compound, space group, functional, enthalpy of formation [eV/atom]
PbSnSTe, P4/mmm, optB88-vdW, -0.42
SrHgF3, R3c, PET-MAD-S 1.6 (machine-learned potential), -2.80